transition-state theory on ωB97M-V//r²SCAN+rVV10 run on amorphous SiO2 with 4.1 OH per nm², reaction O-[C4H12NSi]* + Hf(MeCp)2Me(OMe) → O-Hf(MeCp)2(OMe)* + [C4H12NSi]Me (Hf(MeCp)2Me(OMe) = methoxo(methyl)bis(methylcyclopentadienyl)hafnium) at a full inhibitor layer of bis(dimethylamino)dimethylsilane (bound by SiMe2(NMe2)2 + H* → SiC4H12N* + C2H7N; 2.1 per nm²), less one molecule per cell,, 1.45 nm² cell, gas at 10 Pa (remark: not checked against measurements; a higher saddle may lie on the way; from a constrained structure, not a true saddle; one patch of a glass that a learned potential made; the reference layer relaxed to a lower form; the slab has a lower form; with estimated vibrations) finished: log10 of the rate constant from the adsorbed state in s⁻¹ at 250 °C = -17.1
HSE06-D3(BJ)//r²SCAN+rVV10 run on bare rutile-phase TiO2(110) slab, reaction Ti* + NbCl5(g) → [1 Nb in Ti's place, with 1 Cl adsorbed]* + TiCl4(g) at a top Ti atom (originally bonded to 5 O), 1.15 nm² surface cell (remark: not checked against measurements; sensitive to the slab's thickness) finished: energy change of the conversion reaction = -0.88 eV